Computed values

## tetragonal Sn5ZnO6 [P4mm, #99]
PBE+D3(BJ) results
hole mass (harmonic mean over directions): 1.327 m_e

## tetragonal Ba3SnTi2O9 [P4/mmm, #123], +1.6% uniaxial deformation along [001], cell otherwise fixed
GGA-PBE results
hole mass (harmonic mean over directions): 1.305 m_e
energy relative to the unstrained cell: 2.531 meV/atom
uniaxial stress, positive in tension: 3.953 GPa

## orthorhombic ordered PbS0.5Se0.5 [Amm2, #38]
DFT-LDA results
hole mass (harmonic mean over directions): 0.163 m_e

## W2SSe3, sheet, +0.8% uniaxial strain in its plane, at right angles to a shortest lattice vector
GGA-PBEsol results
hole mass (harmonic mean over directions): 0.438 m_e
energy relative to the unstrained cell: 0.694 meV/atom
uniaxial stress, positive in tension: 1.019 N/m

## hexagonal K3P [P63/mmc, #194], applied [1-100]–[0001] shear of +1.8%
GGA-PBE results
remark: doubtful: the gap is so narrow that the bands may be inverted
hole mass (harmonic mean over directions): 1.630 m_e

## orthorhombic MgCo2O4 [Pmmn, #59], ε_biax = -2.4% in the (100) plane
GGA-PBE results
remark: doubtful
hole mass (harmonic mean over directions): 3.162 m_e

## Si2GeO6 [C222], -1.6% biaxial strain in the (001) plane
GGA-PBE results
remark: doubtful
hole mass (harmonic mean over directions): 2.563 m_e

## cubic ZnN2O6 [Pa-3, #205], +3% [111] uniaxial strain
GGA-PBEsol results
hole mass (harmonic mean over directions): 3.431 m_e
energy relative to the unstrained cell: 1.575 meV/atom
uniaxial stress, positive in tension: 1.808 GPa

## monoclinic CuInW2O8 [P2, #3], +1% [001] uniaxial strain
GGA-PBE results
remark: doubtful
hole mass (harmonic mean over directions): 2.814 m_e

## rhombohedral ordered AlP0.5As0.5 [R3m, #160]
mBJ results
hole mass (harmonic mean over directions): 0.345 m_e

## Al3PAs2 [Imm2]
GGA-PBEsol results
hole mass (harmonic mean over directions): 0.270 m_e
shear modulus (Hill average): 41.45 GPa
Young's modulus (Hill average): 105.4 GPa
Poisson's ratio (Hill average): 0.272
Vickers hardness (empirical estimate): 6.259 GPa

## monoclinic Y2In3BN6 [Cm, #8], at the lattice parameters of Sc2In3BN6
GGA-PBE results
hole mass (harmonic mean over directions): 1.292 m_e

## La2Ti2O7 [Cmc21], -3.6% uniaxial strain along [010], other dimensions held
GGA-PBEsol results
remark: doubtful
hole mass (harmonic mean over directions): 1.994 m_e

## orthorhombic BaPbZr2O6 [Pmm2, #25]
GGA-PBEsol results
remark: doubtful
hole mass (harmonic mean over directions): 1.661 m_e

## SnBeS2 [P-6m2]
r2SCAN+rVV10+SOC results
remark: doubtful
hole mass (harmonic mean over directions): 1.670 m_e

## orthorhombic Hf2ZrTiO8 [Pmm2, #25], at 10 GPa
GGA-PBE results
remark: doubtful: the differences between the cells may be largely numerical noise or rounding
hole mass (harmonic mean over directions): 1.171 m_e

## trigonal ordered Mg0.5Zn0.5O [P3m1, #156], ε_biax = +0.8% in the (0001) plane
GGA-PBE results
hole mass (harmonic mean over directions): 0.985 m_e
energy relative to the unstrained cell: 1.008 meV/atom
mean in-plane stress, positive in tension: 1.566 GPa

## hexagonal MoSeTe [P-6m2, #187]
MS2 results
hole mass (harmonic mean over directions): 0.760 m_e

## orthorhombic Y2ScInN4 [Cccm, #66]
DFT-LDA results
hole mass (harmonic mean over directions): 0.392 m_e

## monoclinic ordered Sc0.75Al0.25N [Pm, #6]
GGA-PBE results
hole mass (harmonic mean over directions): 0.414 m_e

## YGaAlN3 [Imm2], on the lattice of InGaAlN3
GGA-PBEsol results
hole mass (harmonic mean over directions): 0.566 m_e

## tetragonal SrCaTi2O6 [I-42m, #121], ε_biax = -3.6% in the (001) plane
BLYP results
hole mass (harmonic mean over directions): 0.877 m_e

## rhombohedral AgAu3O2 [R-3m, #166], ε_biax = -0.75% in the (0001) plane
revPBE results
hole mass (harmonic mean over directions): 0.442 m_e
energy relative to the unstrained cell: 0.688 meV/atom
mean in-plane stress, positive in tension: -0.738 GPa

## Sn2GeSiN4 [Cm]
GGA-PBEsol results
hole mass (harmonic mean over directions): 0.616 m_e

## InAu7O4 [C2/m], +2% biaxial strain in the (100) plane
GGA-PBE results
remark: doubtful
hole mass (harmonic mean over directions): 1.804 m_e

## monoclinic ordered Sn0.75Ge0.25O2 [P2, #3], +1% [010] uniaxial strain
GGA-PBEsol results
remark: doubtful
hole mass (harmonic mean over directions): 2.575 m_e

## rock-salt NaI, -4.5% [111] uniaxial strain
GGA-PBEsol results
hole mass (harmonic mean over directions): 0.696 m_e
energy relative to the unstrained cell: 3.816 meV/atom
uniaxial stress, positive in tension: -0.767 GPa

## hexagonal ordered W0.5Mo0.5Se2 [P-6m2, #187], ε_biax = +1% in the (0001) plane
r²SCAN results
hole mass (harmonic mean over directions): 0.778 m_e

## SiBr4 [P21/c], +0.5% biaxial strain in the (100) plane
DFT-LDA results
hole mass (harmonic mean over directions): 2.321 m_e

## rhombohedral InGaAl2O6 [R3, #146], ε_biax = +2.4% in the (0001) plane
GGA-PBE results
hole mass (harmonic mean over directions): 1.694 m_e
energy relative to the unstrained cell: 14.75 meV/atom
mean in-plane stress, positive in tension: 9.810 GPa

## Sn5S9Se, sheet, +3% biaxial strain in its plane
GGA-PBEsol results
hole mass (harmonic mean over directions): 0.474 m_e
energy relative to the unstrained cell: 17.97 meV/atom
mean in-plane stress, positive in tension: 2.359 N/m

## triclinic ScGaGeSiO7 [P1, #1], -3% biaxial strain in (001), no Poisson relaxation
r²SCAN results
hole mass (harmonic mean over directions): 1.692 m_e
energy relative to the unstrained cell: 23.71 meV/atom
mean in-plane stress, positive in tension: -11.78 GPa